Simulation summary

Cr2I2ClBr3, sheet by LDA (remark: doubtful: the cell and its end members may not have kept one structure) -> mixing enthalpy ΔH_mix with respect to Cr2Cl3Br3 and Cr2I3Br3 in the same 2D structure -0.273 meV atom⁻¹